Q: What does DFT (r2SCAN) give for B2 nickel beryllide?
A: The magnetic moment is 0.00 μ_B/atom.

Q: What does HSE06+D3 give for WO3 (tungstia) (Pnma)?
A: The magnetic moment is 0.00 μ_B/atom.

Q: What does DFT (r2SCAN) give for LiSc2C (P3m1) (remark: the magnetic order is undecided)?
A: The magnetic moment is 0.21 μ_B/atom.

Q: What does r2SCAN+rVV10 give for HgSe (mercury(II) selenide) (P-3m1)?
A: The magnetic moment is 0.00 μ_B/atom.

Task: estimate the DFT (r2SCAN) result for TaIO5 (Pm).
Answer: magnetic moment 0.00 μ_B/atom

Q: What does HSEsol give for (NH4)3LiSn4F12 (P1)?
A: The magnetic moment is 0.00 μ_B/atom.

Task: estimate the DFT (r2SCAN) result for PbAl2S3 (P-3m1).
Answer: magnetic moment 0.00 μ_B/atom

Task: estimate the DFT (r2SCAN) result for Na5Au3Hf4O12 (P-62m).
Answer: magnetic moment 0.00 μ_B/atom

Task: estimate the DFT (PBEsol) result for Hf8Zr8C12F9 (P-3m1).
Answer: magnetic moment 0.00 μ_B/atom

Task: estimate the DFT (r2SCAN) result for Na2RuO3 (C2/c).
Answer: magnetic moment 0.00 μ_B/atom

Task: estimate the r2SCAN+U+rVV10 result for Cu2AlSi4O11(OH) (P1) (remark: the magnetic order is undecided).
Answer: magnetic moment 0.10 μ_B/atom

Q: What does DFT (r2SCAN) give for La2Hf3O9 (P-3c1)?
A: The magnetic moment is 0.00 μ_B/atom.

Task: estimate the DFT (r2SCAN) result for CuMnS2 (I-42d).
Answer: magnetic moment 1.00 μ_B/atom

Q: What does DFT (r2SCAN) give for Ca7Pb2Ge7F48 (R3)?
A: The magnetic moment is 0.00 μ_B/atom.

Task: estimate the DFT (PBEsol) result for K3LaIrO6 (R-3c).
Answer: magnetic moment 0.00 μ_B/atom

Task: estimate the DFT (r2SCAN) result for Ge11Ir5O32 (Pmm2).
Answer: magnetic moment 0.01 μ_B/atom

Q: What does DFT (r2SCAN) give for ScW3B4 (Amm2)?
A: The magnetic moment is 0.00 μ_B/atom.

Q: What does DFT (r2SCAN) give for KTiON (P4/nmm)?
A: The magnetic moment is 0.00 μ_B/atom.

Task: estimate the r2SCAN+U result for LiNi2TiSi2O8 (Pc).
Answer: magnetic moment 0.00 μ_B/atom

Q: What does DFT (r2SCAN) give for Mg4HfRu6As6 (Im-3m)?
A: The magnetic moment is 0.00 μ_B/atom.

Task: estimate the DFT (r2SCAN) result for Mg20Zn7Mn8O35 (R-3) (remark: the magnetic order is undecided).
Answer: magnetic moment 0.00 μ_B/atom

Q: What does hybrid DFT (HSE06) give for C49O (R3m)?
A: The magnetic moment is 0.00 μ_B/atom.

Q: What does DFT (PBEsol) give for ordered TiFe2Ge0.5Si0.5 (P4/mmm)?
A: The magnetic moment is 0.00 μ_B/atom.

Q: What does r2SCAN+rVV10 give for ilmenite-type LiTaO3 (R-3)?
A: The magnetic moment is 0.00 μ_B/atom.

Task: estimate the r2SCAN+rVV10 result for Li3Cd28VSe32 (P-42m).
Answer: magnetic moment 0.00 μ_B/atom

Task: estimate the HSEsol result for Li2AgAuO2 (Fmmm).
Answer: magnetic moment 0.00 μ_B/atom

Task: estimate the DFT (r2SCAN) result for MgCoGaO4 (Imma).
Answer: magnetic moment 0.00 μ_B/atom

Task: estimate the hybrid DFT (HSE06) result for Ti8Sn15TeO48 (Cmm2).
Answer: magnetic moment 0.00 μ_B/atom

Task: estimate the DFT (r2SCAN) result for α-RhBi2.
Answer: magnetic moment 0.00 μ_B/atom

Q: What does r2SCAN+rVV10 give for AgInSeS (I212121)?
A: The magnetic moment is 0.00 μ_B/atom.

Q: What does DFT (r2SCAN) give for FeV3N4 (P63/mmc) (remark: the magnetic order is undecided)?
A: The magnetic moment is 0.33 μ_B/atom.

Task: estimate the r2SCANh result for Ca23YW7AtO48 (P-1).
Answer: magnetic moment 0.00 μ_B/atom